Formula, Symmetry, Theory, Shear modulus [GPa], Young's modulus E [GPa]
Ti3Al2Ca3O12, Ia-3d, DFT-PBEsol, 73, 185